Calculated properties

Formula  Case  Theory  Remark  Result
Ge on Si's site with added H near the interface of nitrided SiO2 on the polar faces of 4H-SiC  3.2 Å into the 4H-SiC from interface 1, the Si face, (0001), of 4H-SiC against nitrided SiO2  HISS  one site in one model; a metastable level in HSE06; the same calculation in HSE06 missed its lab check  transition level above valence band of 4H-SiC (+1/0) 2.59 eV; transition level above valence band of 4H-SiC (0/-1) 2.26 eV
C occupying one Si site near the interface between (0001)-oriented 4H-SiC and its Al2O3 overlayer  4H-SiC(000-1)/Al2O3, C face, interface 2, 0.6 Å inside the SiC, site coordination 4 C  HISS  one site in one model; includes a wider rearrangement of the stack; the same calculation in HSE06 missed its lab check  transition level above valence band of 4H-SiC (+2/+1) 1.79 eV; transition level above valence band of 4H-SiC (+1/-1) 1.99 eV